Compound & System & Functional & Remark & Result \\
\hline
2H-aluminium nitride & B on the Al site paired with Sc on the Al site, charge 0, atom: Sc with 4 N at 2.03 to 2.08 Å, part of the defect & PBEsol ΔSCF on r²SCAN geometries & such values missed their lab check, which had only other elements & Sc 2p XPS chemical shift vs. Sc on the Al site (q = 0) 0.03 eV \\
cubic scandium sesquioxide & F on the O site paired with Mg on the Sc site, charge 0, on the Sc site with 6 O at 2.12 Å, atom: Sc with 5 O at 2.05 to 2.15 Å and 1 F at 2.17 Å, 2.2 Å from the defect & PBEsol ΔSCF on r²SCAN geometries & such values missed their lab check, which had only other elements & Sc 2p core-level shift relative to the same site in the perfect crystal 0.19 eV; Sc 2p core-level shift with respect to the site-averaged pristine bulk value 0.17 eV \\